Calculated properties

SevenNet-l3i5 (machine-learned potential) run on Nb8Tl (Fmmm) finished: G_Hill = 13.59 GPa, isotropic Young's modulus in the Voigt–Reuss–Hill (VRH) scheme = 39.68 GPa, Poisson's ratio (Voigt–Reuss–Hill average) = 0.460, longitudinal sound speed in the polycrystalline material = 4.444 km s⁻¹, polycrystalline transverse sound velocity = 1.210 km s⁻¹, elastic-constant Debye temperature T_D = 154.5 K
PBEsol run on orthorhombic Pd6Ti2ZrMg3 (Immm, #71) finished: near-Fermi-level density of states (DOS, window half-width ≈ 0.4 eV) = 0.781 states/eV per atom
HSE06 run on BaSc2S2Se2 (Cccm) finished: theoretical energy band gap = 3.33 eV
HSE06 run on monoclinic Al4N3P (Pm, #6), +1.5% isotropic strain within the (001) plane finished: theoretical lowest direct bandgap = 1.483 eV, strain energy = 5.290 meV per atom, direction-averaged in-plane stress σ_ip (positive for tension) = 4.483 GPa
r2SCAN run on monoclinic Sn2LiI5 (C2, #5) finished: atomic volume = 40.1 Å^3/atom
r2SCAN run on monoclinic IrRu2V3 (C2/m, #12), cell parameters taken from V3Co2Ir finished: near-Fermi-level density of states (DOS, window half-width ≈ 0.2 eV) = 1.098 states/eV per atom
PET-MAD-S 1.6 (machine-learned potential) run on Cu3Si (Pmm2) finished: atomic volume = 11.7 Å^3/atom
HSE06 run on tetragonal NiFeY2 (P4/mmm, #123) finished: theoretical energy band gap = 0.00 eV
r2SCAN run on tetragonal TiRb2Br4Cl2 (I4/mmm, #139) finished: length of lattice vector a = 7.422 Å, lattice constant c = 10.21 Å, calculated density = 3.599 g cm⁻³, mean distance to the closest neighbouring atom = 2.715 Å
HISS run on tetragonal NbTiPb2O6 (P4/mmm, #123), (001) plane strained biaxially by +2%, remaining dimensions unchanged finished: theoretical energy band gap = 0.00 eV
rVV10 run on monoclinic WSnS4 (P2/m, #10) (remark: without LO-TO splitting) finished: highest optical phonon frequency at Γ = 345 1/cm
PBEsol run on RbAuC2 (P42/mmc) finished: atomic volume = 26.4 Å^3/atom
optB86b-vdW run on Ta2W2Nb (I4mm) finished: atomic volume = 17.0 Å^3/atom
HSE06 run on rhombohedral BeK2Rb2AsP (R3m, #160) finished: theoretical energy band gap = 1.49 eV
HSE06 run on orthorhombic GaAu3Sr2 (Pmm2, #25) finished: bulk modulus B_0 = 48 GPa
PET-OMAD-S (machine-learned potential) run on orthorhombic Al2B3N4P (Imm2, #44) (remark: without LO-TO splitting) finished: highest optical phonon frequency at Γ = 992 1/cm